DFT results

With transition-state theory on rev-vdW-DF2//r2SCAN+rVV10 (no better than guessing on published processes), we obtain for the initial uptake of bis(ethylcyclopentadienyl)ruthenium after the inhibitor butyltrihydroxysilane (100 Pa; a layer with a one-molecule gap in each cell wherever it stays) on bare TiN(100) versus amorphous Si3N4 with 4.3 NH2 and 4.3 NH per nm² (precursor at 10 Pa) (remark: this method missed its lab check on sticking probabilities; first steps on ideal surfaces, not a film's selectivity; one patch of a glass that a learned potential made; the slab has a lower form; this approach missed its lab check on selectivity; uptake on Si3N4 may be too high; uptake on TiN(100) may be too low) a log10 of the uptake rate on TiN(100) over that on Si3N4 (250 °C) of -41.2 and a log10 of the uptake rate on TiN(100) over that on Si3N4 (350 °C) of -35.3.